DFT results

Calculations on the CaMg3Zn (010) surface in P2_1/m (t_film = 4.3 Å) with GGA-PBEsol yield a surface energy γ of 0.78 J/m².

Calculations on a germanium atom occupying a lead lattice site (GePb) (site 3 of 3) in Pb3Sn2S4Se in C2 (1 of 15 replaced) with r2SCAN meta-GGA (remark: doubtful: the cells may differ in a second way, such as a distortion that only some of them made, so their differences needn't come from the stated change) yield a calculated largest eigenvalue gap in the neighborhood of the Fermi level of 0.510 eV.